Computed values

| compound | space group | method | volume [Å³/atom] |
|---|---|---|---|
| C<sub>22</sub>H<sub>40</sub>N<sub>2</sub>O<sub>4</sub> | #2 | r²SCAN+rVV10 | 8.0 |
| Y<sub>4</sub>CoIr | #15 | r2SCAN | 24.9 |
| Rb3AlS3 | C2/m | r²SCAN+rVV10 | 30.7 |
| VCoRuAl | F-43m | r2SCAN | 12.6 |
| Sr<sub>2</sub>Ag<sub>3</sub>In<sub>2</sub> | #63 | r2SCAN | 26.6 |
| YMgZr<sub>2</sub> | #99 | r2SCAN | 25.3 |
| Tl<sub>3</sub>TmSc<sub>2</sub>Te<sub>6</sub> | #12 | r²SCAN+rVV10 | 31.8 |
| SrGaTeO<sub>6</sub> | #163 | r2SCAN | 13.9 |
| Nb6VGa | Pm-3 | r2SCAN | 17.2 |
| Ta<sub>2</sub>V<sub>3</sub>Cr | #166 | r2SCAN | 14.6 |
| Pd<sub>6</sub>Cu<sub>5</sub>Si | #65 | r2SCAN | 13.2 |
| TlMnZrS<sub>3</sub> | #63 | r2SCAN | 22.4 |
| Ti<sub>8</sub>C<sub>5</sub>O<sub>3</sub> | #166 | r2SCAN | 10.0 |
| NiPaSn<sub>2</sub>S<sub>5</sub> | #36 | r²SCAN+rVV10 | 23.5 |
| C<sub>12</sub>H<sub>12</sub>CoO<sub>6</sub> | #14 | r²SCAN+rVV10 | 9.3 |
| CaYCo | #12 | r2SCAN | 27.4 |
| Cs<sub>2</sub>CaPuCl<sub>6</sub> | #225 | r²SCAN+U | 33.9 |
| Pt<sub>2</sub>GaSi | #59 | r2SCAN | 16.3 |
| KCaInCl<sub>4</sub> | #107 | r²SCAN+rVV10 | 31.1 |
| MgPd2Bi | Fm-3m | r2SCAN | 18.3 |
| Cs<sub>4</sub>SrCa<sub>3</sub>Br<sub>12</sub> | #229 | r²SCAN+rVV10 | 37.4 |
| Ba<sub>2</sub>CuCl<sub>6</sub> | #14 | r²SCAN+U+rVV10 | 27.1 |
| CsPd(SO<sub>4</sub>)<sub>2</sub> | #2 | r2SCAN | 15.8 |
| Hf2ZrNi4P4 | Pm | r2SCAN | 14.5 |
| Tl<sub>2</sub>NiFeF<sub>6</sub> | #139 | r²SCAN+U | 14.1 |
| La3Au2Si3 | Cmcm | r2SCAN | 24.2 |
| CsCoRu<sub>2</sub>O<sub>8</sub> | #148 | r²SCAN+U | 16.9 |
| K3MoO4 | Pmn21 | r²SCAN+U | 21.0 |
| Rb<sub>3</sub>Gd(PO<sub>4</sub>)<sub>2</sub> | #164 | r2SCAN | 16.5 |
| Ca<sub>6</sub>NiN<sub>5</sub> | #193 | r2SCAN | 16.8 |
| Ti<sub>4</sub>Nb<sub>4</sub>Ru | #69 | r2SCAN | 16.9 |
| RbPbAs | #186 | r²SCAN+rVV10 | 34.6 |